Computed values

crystal, symmetry, system, functional, result
Li, Fm-3m, "+3% biaxial strain in the (111) plane, other dimensions held", PET-MAD-S 1.6 (machine-learned potential), "strain energy 3.952 meV per atom; average in-plane normal stress (+ tensile, − compressive) 0.959 GPa"
rhombohedral In₂Al₂P₃As, #160, -3.6% biaxial strain in the (0001) plane, GFN1-xTB (tight binding), "strain energy 25.96 meV per atom; average in-plane normal stress (+ tensile, − compressive) -5.079 GPa"
WMoSe₄, -, "two-dimensional structure, -1.6% biaxial strain in its plane", PET-OMat-S (machine-learned potential), strain energy 6.727 meV per atom; average in-plane stress (tensile positive) -2.177 N/m
cubic BaB₆, #221, +3% biaxial strain in the (111) plane, r2SCAN, "strain energy 19.55 meV per atom; average in-plane normal stress (+ tensile, − compressive) 9.228 GPa"